With DFT-PBEsol, we obtain for Cs₃TeO₄F (space group P-43m, #215) ((111)-plane biaxial strain: -1.5%) (remark: without LO-TO splitting) a top zone-centre optical mode of 769 cm⁻¹.

With DFT-PBEsol, we obtain for BeCN₂ (space group I-4m2, #119) ([001] axis strained uniaxially by -1%) (remark: without LO-TO splitting) a top zone-centre optical mode of 2165 cm⁻¹.

Calculations on SnPb2CGe2 (space group I-4m2) with DFT-PBEsol (remark: without LO-TO splitting) yield a top zone-centre optical mode of 406 cm⁻¹.

With DFT-HSE06, we obtain for WMoTaC3 (space group P-6) (on the lattice of WMoCrC3) (remark: without LO-TO splitting) a top zone-centre optical mode of 771 cm⁻¹.

Calculations on MoTiC (space group Pmn2₁, #31) with PET-OMAD-S (machine-learned potential) (remark: without LO-TO splitting) yield a top zone-centre optical mode of 686 cm⁻¹.

With DFT-PBEsol, we obtain for ordered Mg₀.₆Cd₀.₄O (space group Immm, #71) (remark: without LO-TO splitting) a top zone-centre optical mode of 559 cm⁻¹.

With DFT-PBEsol, we obtain for Fe₂SrS₄ (space group I4/m, #87) (fixed BaFe₂S₄ cell) (remark: without LO-TO splitting) a top zone-centre optical mode of 431 cm⁻¹.

With DFT-HSE06, we obtain for BaInGeH (space group P3m1) (remark: without LO-TO splitting) a top zone-centre optical mode of 1036 cm⁻¹.